Computed values

Compound, Space group, System, Theory, Remark, Result
a single Ti adatom on Ag(110), -, -, transition-state theory on r²SCAN+rVV10, "this method missed its lab check on barriers; the adatom is metastable, as it's lower once it enters or rearranges the surface; the prefactor is assumed, and may be tenfold off", rate per path of exchange with a surface atom (25 °C) 1.5e+09 s⁻¹; rate per path of exchange with a surface atom (100 °C) 7.6e+09 s⁻¹; rate per path of exchange with a surface atom (250 °C) 4.8e+10 s⁻¹; rate per path of exchange with a surface atom (400 °C) 1.3e+11 s⁻¹
oxygen interstitial near the heterointerface of an amorphous ZrO2 film on amorphous Al2O3, -, "inside the amorphous Al2O3 film, 5.5 Å off interface 1, 0 state bonded to 2 aluminum and 1 oxygen, -2 state bonded to 4 aluminum", HSE06, one site in one model; includes a wider rearrangement of the stack; not converged with the cell's size; this method missed its lab check; includes rebonding, mass-weighted displacement ΔQ between the charge states (0/-2) 12.5 amu^½ Å
"intermediate in the aqueous cleavage of the Si-C bond of Si(OH)3-C6H5 (a cluster model of a low-k film, as made or after a plasma) by OH⁻", -, "3 further explicit waters, etchant at 1 mol/L, associative path; at this point: adduct", B3LYP-D4/C-PCM, -, Si-C distance (bond to the leaving group) 1.887 Å
SiH3SiH2 adsorbate on the CoSi(100) slab with mixed Co–Si termination and a pre-existing adlayer of 4.3 PF3 units per nm², -, periodic surface cell of 1.17 square nanometres, rev-vdW-DF2, -, shortest bond from adsorbate Si to surface Co 2.18 Å; shortest bond from adsorbate Si to surface Si 2.42 Å; shortest bond from adsorbate H to surface Si 1.65 Å; shortest bond from adsorbate H to surface Co 1.54 Å; longest Si-H bond length within the adsorbate 1.81 Å; Si-Si bond length within the adsorbate 2.38 Å
beta-Ga2O3, C2/m, "Sn on Ga's site next to interstitial O, charge 0, spin 1/2, on the Ga site with 6 O at a mean 2.00 Å, about C1 symmetry, nucleus: Ga with 5 O at 1.86 to 2.01 Å, 2.01 Å from the atom with the most spin", HSE06, this charge is never the stable one; the isotropic part lacks core polarization, isotropic ⁶⁹Ga hyperfine coupling a -82.1 MHz; axial ⁶⁹Ga hyperfine coupling b (A∥ = a + 2b) -1.81 MHz
"CoCp(CO)2 adsorbed on aminated monoclinic HfO2(001), with 3.8 bridging NH2 and 3.8 bridging OH per nm²", -, "coverage 0.95 per nm², reacted: CoC7H7NO2 (with NH2 from the surface, on Hf)", ωB97M-V//r²SCAN+rVV10, "not checked against measurements; the surface is metastable, as it has a lower form; other products may be lower", reactive adsorption energy from the gas (negative if exothermic) -0.75 eV
Si monovacancy near the interface between SiO2 and Si(111), -, "0.7 Å into the Si from interface 2, at a site bonded to 1 O + 3 Si", r²SCAN, one site in one model; a lower electronic state wasn't relaxed; a nearby site is lower; a lower state of another sort isn't counted; the defect moves or rebonds away from this site; not converged with the cell's size; the same calculation in HSE06 missed its lab check, effective correlation energy U (charge +1) -0.95 eV
ZB InP, -, "Mn substituting for In, charge -1, spin 5/2, about Td symmetry, nucleus: In with 4 P at 2.54 to 2.57 Å, 4.14 Å from the atom with the most spin, mean of 12 alike", DD-PBE0 on HSE06 geometries, the isotropic part lacks core polarization, isotropic ¹¹⁵In hyperfine coupling a 23.5 MHz; axial ¹¹⁵In hyperfine coupling b (A∥ = a + 2b) 0.88 MHz
P21/c monoclinic phase of HfO2 with Sc dopants on 9.38% of cation sites and V co-dopants on 9.38%, -, "no applied stress, one SQS realization with cell contents Hf26Sc3V3O64", LDA, not checked against measurements, shortest edge of the pseudocubic cell 5.015 Å; middle edge of the pseudocubic cell 5.090 Å; longest edge of the pseudocubic cell 5.215 Å
reaction Ru(CH3)Cp(CO)2* + O* → Ru(CH2)Cp(CO)2* + OH* on Ru(0001) precovered with 10.1 O per nm², -, periodic surface cell of 1.59 square nanometres, r²SCAN+rVV10//rev-vdW-DF2, "the same calculation in rev-vdW-DF2 missed its lab check on clean surfaces' barriers; the barrier may be too high, as the path starts above the reactants' lowest state; the clean surface's cell may differ in width; it binds differently on the clean surface", "energy of the transition state less that on the clean surface, both relative to the gas 3.14 eV"
reaction C2H2* → 2 CH* on Al-terminated θ-CuAl2(001) precovered with 5.5 N per nm², -, periodic surface cell of 1.46 square nanometres, rev-vdW-DF2, "this method missed its lab check on clean surfaces' barriers; the surface itself rearranges; the barrier may be too high, as the path starts above the reactants' lowest state; the layer rearranges into a higher form than its reference, and a lower one may exist", reverse activation barrier from the separately adsorbed products 2.26 eV
oxidative addition Ru(CO)4(g) + H2S(g) → RuH(SH)(CO)4(g), -, -, PW6B95-D3(BJ)//ωB97X-D3(BJ), the same calculation in ωB97M-V missed its lab check on activation energies, "activation enthalpy at 298 K (from separated reactants, singlet path) -19.7 kJ/mol"
(001)-oriented polar orthorhombic ZrO2 (space group Pca2_1) between short-circuited titanium-terminated TiB2(0001) electrodes, -, "ferroelectric thickness 8 cation layers, mismatch strain applied to AlB2-type TiB2, abrupt junctions, one domain, P referred to centrosymmetric cubic fluorite, layer 1 next to the electrode that P points away from", r²SCAN+rVV10, not checked against measurements; the film became distorted at an interface, out-of-plane polar cation-anion offset in cation plane 2 0.25 Å; out-of-plane polar cation-anion offset in cation plane 3 0.27 Å; out-of-plane polar cation-anion offset in cation plane 4 0.27 Å; out-of-plane polar cation-anion offset in cation plane 5 0.27 Å; out-of-plane polar cation-anion offset in cation plane 6 0.26 Å; out-of-plane polar cation-anion offset in cation plane 7 0.17 Å
Ga7AlAs8, F-43m, "Li in an interstitial position, chemically ordered alloy, growth conditions giving the lowest formation energy, Δμ(Li) = -0.87 eV with respect to elemental Li", r²SCAN with HSE06 band edges, a lower state may be missing; not checked against measurements, formation energy with Fermi level at valence band top (charge +1) -0.29 eV; formation energy with Fermi level in mid gap 0.45 eV
Ni/Zr(0001) (single adatom), -, -, transition-state theory on PBEsol, "the same calculation in r2SCAN+rVV10 missed its lab check on barriers; the adatom is metastable, as it's lower once it enters or rearranges the surface", rate per path of hopping in the easiest direction (25 °C) 2.8e+08 s⁻¹; rate per path of hopping in the easiest direction (100 °C) 1.9e+09 s⁻¹; rate per path of hopping in the easiest direction (250 °C) 1.6e+10 s⁻¹; rate per path of hopping in the easiest direction (400 °C) 5.5e+10 s⁻¹
"breaking of the Si-O bond in a cluster model of SiO2, SiF3-OSiH3, on reaction with NH3 in the aqueous phase", -, "3 additional explicit waters, etchant concentration 1 mol/L, associative mechanism, alternative to the lowest-energy path located", r²SCAN-D4/SMD//B3LYP-D4, "this method missed its lab check; rough, as a constrained structure stands in for a saddle", Gibbs energy barrier at 25 °C (largest rise from the reactants or any minimum reached first) 39.8 kJ/mol
W monomer on Ta(110) with a quarter of the first-layer atoms replaced by Zr, -, -, r²SCAN+rVV10, the slab's magnetism may be an artefact; the added element's arrangement is assumed, energy change on exchange with a surface atom -0.315 eV
the aqueous cleavage of the Ge-Ge bond of GeH2(GeH3)-GeH3 (a cluster model of germanium) by HF2⁻, -, "6 further explicit waters, etchant at 1 mol/L, direct path with no adduct", ωB97M-V/SMD//B3LYP-D4, "this method missed its lab check; the change with temperature is unreliable; rough, as its top isn't a saddle; ωB97M-V's barriers for Ge and SiGe are far above those from measured etch rates", "Gibbs energy barrier at 80 °C (largest rise from the reactants or any minimum reached first) 162.8 kJ/mol; log10 of the Eyring rate per bond in s⁻¹ (80 °C, 1 mol/L of etchant) -11.2"
Al-doped wurtzite CdSe (P6₃mc) with 6.25% of the Cd sites replaced by Al (1.1×10²¹ cm⁻³), -, "periodic doping, neutral charge state, lattice vectors held at pristine r2SCAN+rVV10 values, SOC off", TASK on r²SCAN geometries, the same calculation in HSE06 missed its lab check, optical effective mass of the electrons 0.474 m_e; unscreened plasma energy 1.79 eV
"gas-phase dissociative ionization of the WCl5–pyridine complex to WCl5⁺, free neutral pyridine and 2 electrons", -, py: pyridine, ωB97M-V//ωB97X-D3(BJ), not checked against measurements, thermochemical threshold energy at 0 K 10.13 eV
5-layer stack of H-MoTe2 in AbA BcB CaC AbA BcB stacking, -, "stacking listed bottom to top, anions in uppercase", optB86b-vdW, not checked against measurements; sensitive to the choice of valence shells, interlayer binding energy (per interface) 24.94 meV/Å²
single Pt adatom at a type-A step edge (square microfacet) of Pd(111), -, -, transition-state theory on r²SCAN+rVV10 with PBEsol's prefactor, "this method missed its lab check on barriers; the adatom is metastable, as it's lower once it enters or rearranges the surface; the slab's magnetism may be an artefact", rate per path of hopping along the step's foot (25 °C) 250 s⁻¹; rate per path of hopping along the step's foot (100 °C) 26000 s⁻¹; rate per path of hopping along the step's foot (250 °C) 5.2e+06 s⁻¹; rate per path of hopping along the step's foot (400 °C) 9.9e+07 s⁻¹
GaN, P6_3mc, "Na replacing Ga at an edge-type threading dislocation with an a-type Burgers vector, Burgers vector 1/3⟨11-20⟩, line along [0001], glide plane (1-100), core structure: 5/7 ring, one defect per 10.4 Å of line", HSE06 on r²SCAN geometries, the same calculation in r2SCAN missed its lab check in Si, "binding energy to the dislocation (positive if they attract, Fermi level 1.6 eV above the valence band) 2.72 eV; binding energy to the dislocation (positive if they attract, Fermi level 2.8 eV above the valence band) 1.82 eV"
single Mn atom adsorbed on the Cu(110) surface at a biaxial tensile strain of 3%, -, -, transition-state theory on RPBE with r²SCAN+rVV10's prefactor, "not checked against measurements; the adatom is metastable, as it's lower once it enters or rearranges the surface", rate per path of hopping in the easiest direction (25 °C) 1.9e+10 s⁻¹; rate per path of hopping in the easiest direction (100 °C) 4.7e+10 s⁻¹
a-InZnO (In:Zn = 1:3), -, "O atom (bonded to 1 In and 3 Zn at 1.95 to 2.08 Å) (the higher in coupling of 2 such), defect-free, melt-quenched sample 5", LAK on r²SCAN geometries, such values missed their lab check; a learned potential made the glass, quadrupole coupling C_Q of ¹⁷O 2.05 MHz
single F-for-O substitution in an amorphous oxide with cation composition In:Ga:Zn = 2:1:2, -, -, HSE06 (relaxed in HSE06), a learned potential made the glass; not checked against measurements; a lower hop is often missed; one hop doesn't show how mobile it is, "standard deviation over sites of the lowest single-hop barrier (charge +1, F moves to another place) 0.63 eV"
bare β-Si3N4(0001), -, "reaction SiH(NMe2)3 → SiH(NMe2)2* + NMe2* (dissociative adsorption), computational cell spanning 1.50 nm^2", r²SCAN+rVV10, this method missed its lab check on barriers; a higher saddle may lie on the way, activation barrier (from the adsorbed state) 1.26 eV; transition-state energy (relative to the separated reactants) -2.70 eV; reverse barrier 0.03 eV
monoclinic ZrO2, P21/c, "Al on Zr's site next to Ge on Zr's site, charge 0, spin 1/2, about C1 symmetry, nucleus: Al with 6 O at 1.88 to 2.01 Å, part of the defect, 1.93 Å from the atom with the most spin", PBEsol on HSE06 geometries, "a lower, rearranged state exists; the isotropic part lacks core polarization", isotropic ²⁷Al hyperfine coupling a -20.0 MHz; axial ²⁷Al hyperfine coupling b (A∥ = a + 2b) 0.85 MHz
rutile SnO2, P4_2/mnm, "Mn substituting for Sn, charge +1, spin 2, about C2v symmetry, nucleus: O with 1 Mn at 2.05 Å and 2 Sn at 2.25 Å, 2.05 Å from the atom with the most spin", HSE06, -, principal ¹⁷O hyperfine value (smallest in size) 18.1 MHz; principal ¹⁷O hyperfine value (middle in size) 18.8 MHz; principal ¹⁷O hyperfine value (largest in size) -77.5 MHz; core-polarization part of the isotropic ¹⁷O hyperfine coupling 27.2 MHz
HfN, Fm-3m, -, RPBE on rescaled r²SCAN geometries, not checked against measurements, bulk ballistic conductance per area at 300 K (along [110]) 1.13 ×10¹⁵ S/m²
Ir(CH2CHCH2)(CO)3/N2O thermal ALD process for Ir on Ir(111), -, "doses: 10 Pa for 2 s then 100 Pa for 10 s, with 5 s purges", a mean-field microkinetic model on rev-vdW-DF2 (worse than guessing on published processes), "this model missed its lab check; the model has no sink for the precursor's carbon, so any that stays limits growth; by-products leave only because the model's crowding weakens their binding; self-limited growth, with solid C favoured; growth that counts as self-limited may still rise with the dose", net Ir growth per cycle (200 °C) 10 atoms/nm²
NiCp(NO) adsorbed on Al-terminated NiAl(100), -, -, RPBE//rev-vdW-DF2, "the same calculation in rev-vdW-DF2 missed its lab check; an adsorbate's ring lies on the surface, and has nearly left its metal", "adsorption energy (negative if bound) -2.11 eV; formation energy (against Ni(s), CH4(g), NH3(g), H2O(g) and H2(g)) 7.48 eV"